| compound | system | method | remark | BE(Cl 2p3/2) relative to E_vac of the surface prior to adsorption (single-line experimental calibration) [eV] |
|---|---|---|---|---|
| clean Si0.5Ge0.5(100)-p(2×2) with buckled dimers | Cl atom (bonded to Si of the surface) of reacted SiCl4 (split into Cl3Si (on Ge) and Cl (on Si)), coverage 0.82 per nm² | r²SCAN ΔSCF on r²SCAN+rVV10 geometries | its lab check passed, but had no case like this; one random arrangement of the alloy; other products may be lower | 203.88 |
| amorphous HfO2 with 6.7 OH per nm² | Cl atom (bonded to Si, and to Hf of the surface) of intact adsorbed Si2Cl6, coverage 0.84 per nm² | HSE06 ΔSCF on r²SCAN+rVV10 geometries | its lab check passed, but had no case like this; one small patch, and a learned potential made the glass; at best metastable, as a reacted form is lower | 202.88 |